Crystal & Space group & System & Functional & Remark & Result & measured \\
\hline
gaseous CrOCl4 & - & name: tetrachlorooxochromium & CCSD(T)//ωB97X-D3(BJ) & not checked against measurements; spin-contaminated & adiabatic ionization energy (AIE) including structural rearrangement of the cation 9.49 eV; EA_vert 4.09 eV; anion VDE 5.64 eV & - \\
diamond-cubic germanium & - & interstitial Ti atom, at the measured lattice, charge +1, spin 3/2, about Td symmetry, nucleus: Ti with 10 Ge at 2.57 to 2.88 Å, part of the defect and with the most spin & PBEsol on HSE06 geometries & transition-metal guests' couplings missed their lab check; much of the isotropic part may be the PAW potential's error; the orbital term is left out, and may be large & isotropic HFCC of titanium-47 10.5 MHz & - \\
thermal ALD of Ni on Ni(111) from Ni[CH3C(NCH3)2]2, then HCOOH & - & doses: 10 Pa for 2 s then 100 Pa for 10 s, with 5 s purges, Me-amd: N,N'-dimethylacetamidinate & a mean-field microkinetic model on rev-vdW-DF2 (worse than guessing on published processes) & this model missed its lab check; may miss an oxide, with no Hubbard U; the model has no sink for the precursor's carbon, so any that stays limits growth; no growth of Ni, with solid C favoured; that may be false, as this functional puts deposition too far uphill & net per-cycle Ni growth at 100 °C 0.00 atoms/nm²; net per-cycle Ni growth at 200 °C 0.00 atoms/nm² & - \\
e + ScCl$_3$(THF) → ScCl$_2$(THF)⁻ + Cl (gas-phase dissociative attachment, anion as a weakly bound complex of fragments) & - & thf: tetrahydrofuran & r²SCAN-D4//ωB97X-D3(BJ) & not checked against measurements & thermochemical threshold at 0 K 5.22 eV & - \\
α-cristobalite SiO$_2$(101) surface with 4.9 single silanol groups per nm² & - & band of the O-H stretch of hydrogen-bonded OH bonded to Si (the higher in wavenumber of 2 such; one mode per cell) at the reacting site after the step Mg-O-H* + Hf(NMe2)4 → Mg-O-Hf(NMe2)3* + HNMe2 (earlier: MgCp2 binds at O-H and loses Cp as CpH, then H2O replaces the grafted group's Cp with OH, releasing CpH), 1.6 nm² cell & r²SCAN+rVV10 & such values missed their lab check in r2SCAN+rVV10; the product may have lower forms & band position (harmonic approximation) 3619 cm^-1; harmonic band position after H → D exchange 2637 cm^-1 & - \\
Nb adatom at a close-packed Ir(100) step & - & - & transition-state theory on PBEsol with r²SCAN+rVV10's prefactor & the same calculation in r2SCAN+rVV10 missed its lab check on barriers; the prefactor is assumed, and may be tenfold off & k$_{ex}$,down per path (T = 25 °C) 4.8e-11 s⁻¹; k$_{ex}$,down per path (T = 100 °C) 1.8e-06 s⁻¹; k$_{ex}$,down per path (T = 250 °C) 0.30 s⁻¹; k$_{ex}$,down per path (T = 400 °C) 230 s⁻¹ & - \\
MgO in the rock-salt structure with Cd occupying 8 of the 16 Mg sites in the cell & - & one quasi-random cell, stress-free, space group P1, pseudocubic axes a ≤ b ≤ c & r²SCAN+rVV10 & not checked against measurements & lattice parameter a 4.476 Å; lattice parameter b 4.476 Å; lattice parameter c 4.479 Å; volume per formula unit 22.43 Å³; max(abs(α − 90°), abs(β − 90°), abs(γ − 90°)) 0.4 ° & - \\
platinum(401) surface & Fm$\bar{3}$m & unreconstructed, vicinal to (100) & RPBE on rescaled PBEsol geometries & not checked against measurements & E$_{surf}$ 1.6 J/m² & Pt (Fm-3m): mean surface energy = 2.28 J/m² (at the melting point) \\
alpha-Al2O3 & R-3c & C on Al's site next to Mg on Al's site, charge +1, spin 1/2, about C1 symmetry, nucleus: O with 4 Al at 1.87 to 2.02 Å, 2.49 Å from the atom with the most spin & DD-PBE0 on HSE06 geometries & - & ¹⁷O A$_{iso}$ -18.9 MHz; anisotropic ¹⁷O hyperfine coupling constant b (A∥ = a + 2b) -16.2 MHz; quadrupolar coupling constant χ of oxygen-17 1.12 MHz; local spin population from Voronoi analysis 0.089 electrons & - \\
triniobium aluminide & Pm$\bar{3}$n & freestanding 1.5 nm (100) film, 11 atomic layers, both faces Al/Nb-terminated, 300 K, current along the less conductive in-plane <100> axis & PBEsol on rescaled r²SCAN geometries & not checked against measurements; functionals differ widely on its moments & ballistic Landauer conductance per width 7.67 G₀/nm; area-normalized ballistic conductance 0.401 ×10¹⁵ S/m²; ballistic conductance per unit area normalised by its bulk value 0.414; electrical conductivity normalized to the bulk value for the same constant relaxation time 0.224 & - \\
polar Pca2₁ ZrO$_2$ with cation-site fractions of 6.25% Sr and 12.5% Nb & - & stress-free, one quasi-random Zr26Nb4Sr2O64 cell, single domain, axis 1 the long one and 3 along the polarization as counted from fluorite & PBEsol & not checked against measurements & d$_{33}$ -0.8 pm/V; d$_{31}$ -4.8 pm/V; d$_{32}$ -4.5 pm/V; d$_{15}$ -2.3 pm/V; d$_{24}$ 15.9 pm/V; effective d33,f of a film clamped by its substrate, along c -3.64 pm/V & - \\
rhombohedral Bi2Se3 & R-3m & Sn on Bi's site & r²SCAN+rVV10 & - & nearest-neighbour Sn–Se distance, charge state +1 2.70 Å; displacement of Sn from the lattice site in charge state +1 0.15 Å & - \\
polar orthorhombic (Pca21) Hf0.5Zr0.5O2 with Y on 12.5% of the cation sites and F on 6.25% of the anion sites & - & stress-free, one quasi-random Hf14Zr14Y4O60F4 cell & r²SCAN+rVV10 & not checked against measurements & VRH bulk modulus 208 GPa; VRH shear modulus 104 GPa & - \\
Al$_7$BN$_8$ & Cm & P replacing N, an ordered alloy, on the 2a site with 1 B + 3 Al neighbours at a mean 1.83 Å, with the pure elements as reservoirs & rev-vdW-DF2 with HSE06 band edges & not checked against measurements & ΔH$_f$ (E$_F$ = E$_{VBM}$ + E$_g$/2) 4.17 eV; ground-state defect charge for E$_F$ − E$_V$ = E$_g$/2 0.00 e & - \\
gaseous Zn(OH)(Me-amd) & - & name: (N,N'-dimethylacetamidinato)(hydroxo)zinc & G0W0@ωB97X-D3(BJ)//ωB97X-D3(BJ) & not checked against measurements & binding energy of occupied level 20, counted from the highest, with levels of like energy grouped 21.4 eV; binding energy of occupied level 21, counted from the highest, with levels of like energy grouped 23.2 eV; binding energy of occupied level 22, counted from the highest, with levels of like energy grouped 23.9 eV; binding energy of occupied level 23, counted from the highest, with levels of like energy grouped 26.6 eV; binding energy of occupied level 24, counted from the highest, with levels of like energy grouped 28.9 eV; binding energy of occupied level 25, counted from the highest, with levels of like energy grouped 29.3 eV & - \\
water attack on the Ge-H bond of the Ge(SiH$_3$)$_3$-H cluster (model for SiGe), aided by H$_3$PO$_4$, in aqueous solution & - & 3 further explicit waters, etchant at 1 mol/L, direct path with no adduct & ωB97M-V/SMD//B3LYP-D4 & this method missed its lab check & electronic energy change on forming the reactant complex from the isolated reactants -27.7 kJ/mol; electronic energy of the transition state relative to the separated reactants (Ge-O forms, Ge-H breaks and H transfer) 98.4 kJ/mol; electronic energy ΔE of the product complex referenced to the free reactants 0.1 kJ/mol & - \\